Computed values

compound & space group & system & method & remark & ΔE$_f$ [eV] \\
\hline
Ti$_6$Rh$_7$Al$_{16}$ & Fm-3m & neutral titanium vacancy defect, 29-atom supercell, referenced to the pure elements & DFT-LDA & doubtful: it includes the strain energy of another functional's geometry & 2.64 \\
ordered AlP$_{0.2}$Sb$_{0.8}$ & I-4 & neutral aluminum vacancy defect (next to 4 Sb), 40-atom supercell, referenced to the pure elements & PET-OMat-S (machine-learned potential) & - & 2.50 \\
RaSr2S3 & P-3m1 & neutral Sr-on-Ra antisite, 24-atom cell, from the pure elements & r²SCAN & - & -0.31 \\
YAuGa$_6$ & P4/mmm & neutral carbon interstitial defect, 32-atom supercell, referenced to the pure elements & r2SCAN+SOC & - & 5.56 \\
Mg$_3$La$_4$Ag & P4/mmm & neutral silver vacancy defect, 32-atom supercell, referenced to the pure elements & r²SCAN & - & 1.23 \\
ScInGaN3 & C2 & neutral Sc-on-In antisite (site 1 of 2), 36-atom cell, from the pure elements & AM05 & doubtful: it includes the strain energy of another functional's geometry & -4.25 \\
GdZnAsO & P4/nmm & neutral zinc-on-arsenic antisite, 32-atom supercell, referenced to the pure elements & SevenNet-0 (machine-learned potential) & - & 1.43 \\
Be$_{12}$Nb & I4/mmm & neutral beryllium vacancy defect (12-fold site), supercell size: 52 atoms, chemical potential limit: Nb-rich & vdW-DF3-opt2 & doubtful: it includes the strain energy of another functional's geometry & 1.44 \\